[a search for surface states (r2SCAN+rVV10)] monoclinic AgCdInS3 in Cc, #9: semilocal-DFT surface bandgap = 0.99 eV
[DD-RSH-CAM, as a correction to r2SCAN] orthorhombic MgAlON(010) slab in Pca21, #29, against: water: IP (DD-RSH-CAM) = 5.58 eV, DD-RSH-CAM electron affinity = -0.07 eV
[r2SCAN] Sc4SbS2 in Cmcm, (130) surface: E_surf = 0.8 J/m^2
[r2SCAN+rVV10] ZrSn2S4 in Pbam: bulk modulus B0 = 22 GPa
[r2SCAN] orthorhombic CdPtRh2O6 in Cmmm, #65, neutral O monovacancy: ΔM_tot per vacancy = -1.63 μB
[r2SCAN] orthorhombic Re2FeSi in Imm2, #44: crystal density = 14.70 g/cc, cohesion energy = 6.21 eV per atom, Fermi-level density of states = 0.57 per eV per atom
[r2SCAN] monoclinic Rb3ReN3 in P21/c, #14: total magnetic moment per atom = 0.0 μB per atom
[r2SCAN+rVV10] orthorhombic BaBiO2Cl in Cmcm, #63: bulk modulus B0 = 47 GPa